Calculated properties

| formula | system | functional | remark | result |
|---|---|---|---|---|
| thermal atomic layer deposition of iridium on Ir(100) from IrCp(cod) followed by O3 and then H2 | doses: 10 Pa for 2 s then 100 Pa for 10 s then 100 Pa for 10 s, with 5 s purges, cod: 1,5-cyclooctadiene | a mean-field microkinetic model on r2SCAN+rVV10//rev-vdW-DF2 (worse than guessing on published processes) | this model missed its lab check; the model has no sink for the precursor's carbon, so any that stays limits growth; self-limited growth | net Ir deposition per ALD cycle at 300 °C 1.7 atoms/nm²; net Ir deposition per ALD cycle at 400 °C 1.7 atoms/nm² |
| CpIr(C2H4)2/SiH2Cl2 thermal ALD process for IrSi on Si-terminated IrSi(011) (b < a < c) | doses: 10 Pa for 2 s then 100 Pa for 10 s, with 5 s purges | a mean-field microkinetic model on RPBE//rev-vdW-DF2 (worse than guessing on published processes) | this model missed its lab check; growth from the precursor alone may be false; the model has no sink for the precursor's carbon, so any that stays limits growth; some by-products' volatility is assumed; no growth of IrSi; that may be false, as this functional puts deposition too far uphill | net Ir deposition per ALD cycle at 400 °C 0.00 atoms/nm²; net Si deposition per ALD cycle at 400 °C 0.00 atoms/nm² |